crystal  symmetry  method  result
NdCrOS2  C2/m  r2SCAN shifted to the HSE06 gap  refractive index at long wavelengths 2.79; electronic permittivity 7.78; refractive index at 589 nm 3.35; birefringence at long wavelengths 0.295; birefringence at 589 nm 0.646; onset of direct absorption at 1 per μm 2.03 eV
BiSbCl  C2/m  r2SCAN+rVV10 shifted to the HSE06 gap  refractive index at long wavelengths 3.72; electronic permittivity 13.9; refractive index at 589 nm 3.77; birefringence at long wavelengths 0.739; birefringence at 589 nm 0.522; onset of direct absorption at 1 per μm 1.09 eV
C16H20CuN14  P-1  r2SCAN+rVV10 shifted to the HSE06 gap  refractive index at long wavelengths 1.75; electronic permittivity 3.07; refractive index at 589 nm 1.78; birefringence at long wavelengths 0.427; birefringence at 589 nm 0.469; Abbe number 32
PrGdAg2O4  P-3m1  r2SCAN shifted to the HSE06 gap  refractive index at long wavelengths 2.09; electronic permittivity 4.35; refractive index at 589 nm 2.16; birefringence at long wavelengths 0.070; birefringence at 589 nm 0.091; Abbe number 19
Li2U4W4O25  C2/c  r2SCAN shifted to the HSE06 gap  refractive index at long wavelengths 2.07; electronic permittivity 4.28; refractive index at 589 nm 2.13; birefringence at long wavelengths 0.067; birefringence at 589 nm 0.075; Abbe number 23
BiCl2F  Immm  r2SCAN shifted to the HSE06 gap + spin-orbit coupling  refractive index at long wavelengths 2.10; electronic permittivity 4.40; refractive index at 589 nm 2.22; birefringence at long wavelengths 0.414; birefringence at 589 nm 0.479; Abbe number 11
cubic perovskite rubidium calcium fluoride  -  r2SCAN shifted to the HSE06 gap  refractive index at long wavelengths 1.44; electronic permittivity 2.06; refractive index at 589 nm 1.44; Abbe number 100; onset of direct absorption at 1 per μm 8.83 eV; theoretical onset above band gap 0.15 eV
Rb2MoI2Br4  C2/m  r2SCAN+U+rVV10 shifted to the HSE06 gap  refractive index at long wavelengths 2.10; electronic permittivity 4.41; refractive index at 589 nm 2.51; birefringence at long wavelengths 0.035; birefringence at 589 nm 0.564; onset of direct absorption at 1 per μm 1.70 eV
KYTiO4  Pbcm  r2SCAN shifted to the HSE06 gap  refractive index at long wavelengths 1.96; electronic permittivity 3.86; refractive index at 589 nm 2.01; birefringence at long wavelengths 0.081; birefringence at 589 nm 0.080; Abbe number 32
Rb3ScCr2Se6  C2/m  r2SCAN+rVV10 shifted to the HSE06 gap  refractive index at long wavelengths 2.59; electronic permittivity 6.69; refractive index at 589 nm 3.12; birefringence at long wavelengths 0.246; birefringence at 589 nm 0.638; onset of direct absorption at 1 per μm 2.18 eV
Cs4AuH3  Pmmm  r2SCAN+rVV10 shifted to the HSE06 gap  refractive index at long wavelengths 1.85; electronic permittivity 3.41; refractive index at 589 nm 1.96; birefringence at long wavelengths 0.010; birefringence at 589 nm 0.027; onset of direct absorption at 1 per μm 2.68 eV
Ag2Cu2Cl5  P21/m  r2SCAN+rVV10 shifted to the HSE06 gap  refractive index at long wavelengths 2.42; electronic permittivity 5.85; refractive index at 589 nm 2.47; birefringence at long wavelengths 0.877; birefringence at 589 nm 1.231; onset of direct absorption at 1 per μm 1.40 eV
CsNiO2  C2/m  r2SCAN+U shifted to the HSE06 gap  refractive index at long wavelengths 1.89; electronic permittivity 3.57; refractive index at 589 nm 2.00; birefringence at long wavelengths 0.536; birefringence at 589 nm 0.727; onset of direct absorption at 1 per μm 3.03 eV
elpasolite Cs2KGdCl6  -  r2SCAN+rVV10 shifted to the HSE06 gap  refractive index at long wavelengths 1.59; electronic permittivity 2.53; refractive index at 589 nm 1.61; Abbe number 55; onset of direct absorption at 1 per μm 6.54 eV; theoretical onset above band gap 0.07 eV
La6IrBr10  P-1  r2SCAN+rVV10 shifted to the HSE06 gap  refractive index at long wavelengths 2.68; electronic permittivity 7.21; refractive index at 589 nm 1.92; birefringence at long wavelengths 0.288; birefringence at 589 nm 0.445; onset of direct absorption at 1 per μm 0.59 eV
ZnGeAsP  Cc  r2SCAN shifted to the HSE06 gap  refractive index at long wavelengths 3.29; electronic permittivity 10.8; refractive index at 589 nm 3.94; birefringence at long wavelengths 0.038; birefringence at 589 nm 0.120; onset of direct absorption at 1 per μm 1.81 eV
SrCu4Sn  F-43m  r2SCAN shifted to the HSE06 gap  refractive index at long wavelengths 5.59; electronic permittivity 31.3; refractive index at 589 nm 4.61; onset of direct absorption at 1 per μm 1.09 eV; theoretical onset above band gap 0.71 eV; onset of direct absorption at 10 per μm 1.17 eV
RaPbBr4  P4/mmm  r2SCAN+rVV10 shifted to the HSE06 gap  refractive index at long wavelengths 2.01; electronic permittivity 4.05; refractive index at 589 nm 2.08; birefringence at long wavelengths 0.013; birefringence at 589 nm 0.020; Abbe number 19
RaGdSi4N7  P63mc  r2SCAN shifted to the HSE06 gap  refractive index at long wavelengths 2.17; electronic permittivity 4.71; refractive index at 589 nm 2.22; birefringence at long wavelengths 0.004; birefringence at 589 nm 0.006; Abbe number 35
RbNpO2(CO3)  Pmn21  r2SCAN shifted to the HSE06 gap  refractive index at long wavelengths 1.62; electronic permittivity 2.62; refractive index at 589 nm 1.63; birefringence at long wavelengths 0.133; birefringence at 589 nm 0.137; Abbe number 60
Tl3Y2SbSe6  C2/m  r2SCAN+rVV10 shifted to the HSE06 gap  refractive index at long wavelengths 3.18; electronic permittivity 10.1; refractive index at 589 nm 4.06; birefringence at long wavelengths 0.067; birefringence at 589 nm 0.395; onset of direct absorption at 1 per μm 1.77 eV
strontium zirconium oxide  P4/mbm  r2SCAN shifted to the HSE06 gap  refractive index at long wavelengths 1.98; electronic permittivity 3.92; refractive index at 589 nm 2.02; birefringence at long wavelengths 0.008; birefringence at 589 nm 0.008; Abbe number 38
Cs2SrZn2S4  C2/m  r2SCAN+rVV10 shifted to the HSE06 gap  refractive index at long wavelengths 2.08; electronic permittivity 4.33; refractive index at 589 nm 2.15; birefringence at long wavelengths 0.052; birefringence at 589 nm 0.058; Abbe number 20
DyTmO2(OH)2  Pm  r2SCAN shifted to the HSE06 gap  refractive index at long wavelengths 1.83; electronic permittivity 3.35; refractive index at 589 nm 1.85; birefringence at long wavelengths 0.048; birefringence at 589 nm 0.049; Abbe number 53